Simulation summary

| Formula | System | Method | Remark | Result |
|---|---|---|---|---|
| amorphous Al2O3 with 7.2×10¹⁴ OH/cm² | reaction C5H9O2* + H2 → tBuCOOH + H* at a full inhibitor layer of pivalic acid (bound by tBuCOOH + OH* → C5H9O2* + H2O; 3.6 per nm²), 1.11 nm² of surface per supercell | rev-vdW-DF2//r2SCAN+rVV10 | r2SCAN+rVV10 missed its lab check on layers' densities and losses; a higher saddle may lie on the way; one patch of a glass that a learned potential made; the slab has a lower form | barrier height measured from the adsorbed state 1.34 eV; apparent activation energy relative to the separated reactants 1.29 eV |
| initially clean Mo(110) after adsorption of 28.6 H atoms per nm² | periodic surface cell, 0.84 nm² in area | r2SCAN+rVV10 | a rebuilt layer, which a real surface needn't reach | mean Bader charge of added H bonded to 2 Mo -0.36 e; average H–Mo distance for added H with 2 bonded Mo neighbours 1.861 angstrom |
| (0001) surface of ruthenium, initially bare, with 5.3 chlorine atoms added per square nanometer | recoil ejection of Cl from the surface, momentum imparted along the outward normal to the topmost atom, Cl, held to the surface by 3 Cl-Ru bonds, 0.76 nm² surface cell at 0 K | RPBE on r2SCAN geometries | the same calculation in r2SCAN missed its lab check on differences between elements' cohesive energies | vertical dissociation energy for removing a neutral chlorine atom at fixed geometry 3.39 eV |
| Si(100)-(2×1), with one OH and one H on each dimer, and every OH on the same side of the row | reaction O-H* + SiMe3(NMe2) → O-SiMe3* + HNMe2 (SiMe3(NMe2) = (dimethylamino)trimethylsilane), 1.18 nm² cell, gas at 10 Pa | transition-state theory on optB88-vdW//r2SCAN+rVV10 | not checked against measurements | kB T² d ln k_des/dT for the gaseous product at 250 °C 0.31 eV; log10[k_des(product) (s⁻¹)] at 250 °C 12.0 |